Simulation summary

NbScSi (I4/mmm), neutral Sc-on-Nb antisite defect, 30-atom cell, μi = μi(pure element) by rev-vdW-DF2 (remark: doubtful: it includes the strain energy of another functional's geometry) => formation energy -0.01 eV
As4O2Se3S (Cm) by r²SCAN+rVV10 => hole mass (harmonic mean over directions) 0.669 m_e
NaAlF4 (Cmcm), (110) surface, 7.1 Å film by HSE06 => electron affinity 1.33 eV
K3F2Br (100) (Immm), 12.8 Å slab by HSE12 (remark: doubtful: it includes the strain energy of another functional's geometry) => surface energy 0.28 J/m2